Calculated properties

Compound & Space group & Case & Functional & Ionization energy [eV] \\
\hline
Al2SbBi & I-42d & (110) surface, 13.3 Å film & TASK & 4.8 \\